Computed values

r2SCAN predicts that the (11-20) surface of Ba3SrPt3 (R-3) (9.3 Å film) has a computed energy band gap of 0.0 eV.
r2SCAN+D4 predicts that a neutral As-on-P antisite in In3GaP2As2 (Fmm2) (32-atom cell, from the pure elements) (remark: doubtful: it includes the strain energy of another functional's geometry) has a defect formation enthalpy ΔH$_{f}$ of 0.0 eV.